DFT results

ScPdIn (P-62m) by DFT (r2SCAN) → interband ε2 at 0.5 eV 23, interband ε2 at 0.75 eV 25, interband ε2 at 1 eV 35, interband ε2 at 1.25 eV 32, interband ε2 at 1.5 eV 29, interband ε2 at 2 eV 23
VWB2 (Amm2) by DFT (r2SCAN) → interband ε2 at 0.5 eV 52, interband ε2 at 0.75 eV 40, interband ε2 at 1 eV 30, interband ε2 at 1.25 eV 29, interband ε2 at 1.5 eV 25, interband ε2 at 2 eV 20
Ba4Au3Ga (Pmm2) by DFT (r2SCAN) → interband ε2 at 0.5 eV 58, interband ε2 at 0.75 eV 35, interband ε2 at 1 eV 23, interband ε2 at 1.25 eV 16, interband ε2 at 1.5 eV 15, interband ε2 at 2 eV 8.4
δ-Ni2Si by DFT (r2SCAN) → interband ε2 at 3 eV 9.9, interband ε2 at 5 eV 8.4
ScTiCu4ZnGa (P4/mmm) by DFT (r2SCAN) → interband ε2 at 3 eV 12, interband ε2 at 5 eV 14
Cu2Au4Zn (I4/mmm) by DFT (r2SCAN) → interband ε2 at 3 eV 7.0, interband ε2 at 5 eV 4.6
Nb2Pd3Pt4 (C2/m) by DFT (r2SCAN) → interband ε2 at 0.5 eV 71, interband ε2 at 0.75 eV 45, interband ε2 at 1 eV 36, interband ε2 at 1.25 eV 37, interband ε2 at 1.5 eV 34, interband ε2 at 2 eV 30
ScMoGe (Pnma) by DFT (r2SCAN) → interband ε2 at 0.5 eV 31, interband ε2 at 0.75 eV 24, interband ε2 at 1 eV 28, interband ε2 at 1.25 eV 26, interband ε2 at 1.5 eV 22, interband ε2 at 2 eV 23
Rh2MnIn (P4/mmm) by DFT (r2SCAN) → interband ε2 at 3 eV 14, interband ε2 at 5 eV 7.0
1T-VS2 (P-3m1) by r²SCAN+rVV10 → interband ε2 at 0.5 eV 33, interband ε2 at 0.75 eV 27, interband ε2 at 1 eV 30, interband ε2 at 1.25 eV 19, interband ε2 at 1.5 eV 10, interband ε2 at 2 eV 14
LuPu2O4 (Fd-3m) by r²SCAN+U → interband ε2 at 3 eV 1.8, interband ε2 at 5 eV 1.7
TiRhP (P-62m) by DFT (r2SCAN) → interband ε2 at 3 eV 16, interband ε2 at 5 eV 7.8
Ti2CSe (R3m) by DFT (r2SCAN) → interband ε2 at 0.5 eV 54, interband ε2 at 0.75 eV 43, interband ε2 at 1 eV 30, interband ε2 at 1.25 eV 24, interband ε2 at 1.5 eV 22, interband ε2 at 2 eV 14
YRhIn5 (P4/mmm) by DFT (r2SCAN) → interband ε2 at 3 eV 13, interband ε2 at 5 eV 6.7
MgZr5Zn4 (P4/mmm) by DFT (r2SCAN) → interband ε2 at 0.5 eV 59, interband ε2 at 0.75 eV 40, interband ε2 at 1 eV 27, interband ε2 at 1.25 eV 23, interband ε2 at 1.5 eV 26, interband ε2 at 2 eV 29
Hf2ZnIn (I4/mmm) by DFT (r2SCAN) → interband ε2 at 0.5 eV 65, interband ε2 at 0.75 eV 39, interband ε2 at 1 eV 21, interband ε2 at 1.25 eV 19, interband ε2 at 1.5 eV 18, interband ε2 at 2 eV 15
Sc6IrCu2 (Immm) by DFT (r2SCAN) → interband ε2 at 0.5 eV 57, interband ε2 at 0.75 eV 43, interband ε2 at 1 eV 32, interband ε2 at 1.25 eV 25, interband ε2 at 1.5 eV 26, interband ε2 at 2 eV 21
MgNi3In2 (P6/mmm) by DFT (r2SCAN) → interband ε2 at 0.5 eV 65, interband ε2 at 0.75 eV 45, interband ε2 at 1 eV 39, interband ε2 at 1.25 eV 24, interband ε2 at 1.5 eV 14, interband ε2 at 2 eV 9.6
La3Ni4Sn4 (Immm) by DFT (r2SCAN) → interband ε2 at 3 eV 9.6, interband ε2 at 5 eV 8.5
Au3Zn8 (C2/m) by DFT (r2SCAN) → interband ε2 at 3 eV 10, interband ε2 at 5 eV 3.2
Ca2Y3Pt2 (C2/m) by DFT (r2SCAN) → interband ε2 at 3 eV 6.5, interband ε2 at 5 eV 6.7
Y2PdZn (P21/m) by DFT (r2SCAN) → interband ε2 at 0.5 eV 62, interband ε2 at 0.75 eV 52, interband ε2 at 1 eV 43, interband ε2 at 1.25 eV 31, interband ε2 at 1.5 eV 21, interband ε2 at 2 eV 12
Ta3NbV8 (P3m1) by DFT (r2SCAN) → interband ε2 at 3 eV 20, interband ε2 at 5 eV 17
La2Pt3AgSn4 (P-4m2) by DFT (r2SCAN) → interband ε2 at 3 eV 10, interband ε2 at 5 eV 7.3
Pd3Bi2Se (C2/c) by DFT (r2SCAN) → interband ε2 at 3 eV 13, interband ε2 at 5 eV 6.4
Sr2MgPt4Ge3 (P-4m2) by DFT (r2SCAN) → interband ε2 at 3 eV 8.1, interband ε2 at 5 eV 5.5
TiCoNi2 (I4/mmm) by DFT (r2SCAN) → interband ε2 at 0.5 eV 15, interband ε2 at 0.75 eV 23, interband ε2 at 1 eV 26, interband ε2 at 1.25 eV 31, interband ε2 at 1.5 eV 34, interband ε2 at 2 eV 33
Sc11Ni4Al9 (Cmmm) by DFT (r2SCAN) → interband ε2 at 3 eV 14, interband ε2 at 5 eV 7.4
La4BiSb2N2 (C2/m) by r²SCAN+rVV10 → interband ε2 at 0.5 eV 8.3, interband ε2 at 0.75 eV 2.6, interband ε2 at 1 eV 4.2, interband ε2 at 1.25 eV 4.4, interband ε2 at 1.5 eV 5.5, interband ε2 at 2 eV 16
LaIrIn2 (Cmcm) by DFT (r2SCAN) → interband ε2 at 0.5 eV 52, interband ε2 at 0.75 eV 25, interband ε2 at 1 eV 18, interband ε2 at 1.25 eV 16, interband ε2 at 1.5 eV 20, interband ε2 at 2 eV 19
NiZnSi (P4/nmm) by DFT (r2SCAN) → interband ε2 at 0.5 eV 39, interband ε2 at 0.75 eV 32, interband ε2 at 1 eV 25, interband ε2 at 1.25 eV 15, interband ε2 at 1.5 eV 12, interband ε2 at 2 eV 11
Ca4MgRh (C2/c) by DFT (r2SCAN) → interband ε2 at 3 eV 5.0, interband ε2 at 5 eV 2.7